DFT-r2SCAN run on Sr2RhSi (strontium rhodium silicide) [Amm2] finished: NN Rh–Si separation = 2.33 Å, NN Sr–Rh separation = 3.17 Å, NN Sr–Si separation = 3.19 Å
DFT-r2SCAN run on LiLaTh2N4 (lithium lanthanum thorium nitride) [Cmcm] finished: NN Li–N separation = 1.97 Å, NN Th–N separation = 2.42 Å, NN La–N separation = 2.53 Å
DFT-r2SCAN run on Mg-Hf-In compound MgHf2In [P4/mmm] finished: shortest Hf–Hf bond length = 3.08 Å, NN Mg–In separation = 3.08 Å
DFT-r2SCAN run on Sc-Ta-Fe compound Sc3TaFe8 [R3m] finished: shortest Fe–Fe bond length = 2.45 Å, NN Sc–Fe separation = 2.87 Å, NN Ta–Fe separation = 2.87 Å
DFT-r2SCAN run on Y3Au2Ga4 [C2/m] finished: shortest Ga–Ga bond length = 2.55 Å, NN Au–Ga separation = 2.59 Å, NN Y–Ga separation = 2.98 Å, NN Y–Au separation = 3.03 Å
r2SCAN+rVV10 run on Y4PTe3 [Cmmm] finished: NN Y–P separation = 2.75 Å, NN Y–Te separation = 3.03 Å
DFT-r2SCAN run on Sr-Au-Zn-Sn compound Sr2Au4ZnSn3 [P-4m2] finished: NN Au–Sn separation = 2.69 Å, NN Au–Zn separation = 2.70 Å, NN Sr–Sn separation = 3.53 Å
DFT-r2SCAN run on KNpF6 [Fm-3m] finished: NN Np–F separation = 2.07 Å, NN K–F separation = 2.64 Å
DFT-r2SCAN run on Y2ScSi2 (yttrium scandium silicide) [Immm] finished: shortest Si–Si bond length = 2.48 Å, NN Sc–Si separation = 2.74 Å, NN Y–Si separation = 3.04 Å
DFT-r2SCAN run on HfZrPt6 [P4/mmm] finished: NN Hf–Pt separation = 2.83 Å, shortest Pt–Pt bond length = 2.83 Å, NN Zr–Pt separation = 2.84 Å
r2SCAN+rVV10 run on C6H3Br3N2 [Pca2_1] finished: NN C–H separation = 1.07 Å, shortest C–C bond length = 1.20 Å, NN C–N separation = 1.31 Å, NN C–Br separation = 1.86 Å
DFT-r2SCAN run on monoclinic ScOF finished: NN Sc–O separation = 2.07 Å, NN Sc–F separation = 2.13 Å
DFT-r2SCAN run on Sc3MgO (scandium magnesium oxide) [Cm] finished: NN Sc–O separation = 2.15 Å, NN Mg–O separation = 2.46 Å, NN Sc–Mg separation = 3.04 Å
DFT-r2SCAN run on Bi5Al2O12 [C2/m] finished: NN Al–O separation = 1.90 Å, NN Bi–O separation = 2.11 Å
DFT-r2SCAN run on Hf2Nb3Ge4 (hafnium niobium germanide) [Pnma] finished: shortest Ge–Ge bond length = 2.57 Å, NN Nb–Ge separation = 2.57 Å, NN Hf–Ge separation = 2.76 Å
DFT-r2SCAN run on BaReN3 (barium rhenium nitride) [C2/c] finished: NN Re–N separation = 1.73 Å, NN Ba–N separation = 2.69 Å
DFT-r2SCAN run on HfTi4Os [C2/m] finished: NN Ti–Os separation = 2.54 Å, NN Hf–Os separation = 2.78 Å
r2SCAN+rVV10 run on InGaF4 [C2/c] finished: NN Ga–F separation = 1.85 Å, NN In–F separation = 2.47 Å
r2SCAN+rVV10 run on Fr2VAs2 [Ibam] finished: NN V–As separation = 2.42 Å, NN Fr–As separation = 3.63 Å
r2SCAN+rVV10 run on C11H21O2P [P-1] finished: NN H–O separation = 1.00 Å, NN C–H separation = 1.09 Å, NN C–O separation = 1.33 Å, shortest C–C bond length = 1.37 Å, NN H–P separation = 1.42 Å, NN P–O separation = 1.50 Å
DFT-r2SCAN run on Pr2ReO5 [I4/m] finished: NN Re–O separation = 1.92 Å, NN Pr–O separation = 2.39 Å
DFT-r2SCAN run on Hf-Pt-Zn compound Hf6PtZn5 [Immm] finished: NN Hf–Zn separation = 2.81 Å, NN Hf–Pt separation = 2.85 Å
DFT-r2SCAN run on Ti2VPt [Ama2] finished: NN Ti–V separation = 2.46 Å, shortest Ti–Ti bond length = 2.47 Å, NN Ti–Pt separation = 2.75 Å
r2SCAN+rVV10 run on CsAcHgSe3 (cesium actinium mercury selenide) [Cmcm] finished: NN Hg–Se separation = 2.62 Å, NN Ac–Se separation = 3.09 Å, NN Cs–Se separation = 3.61 Å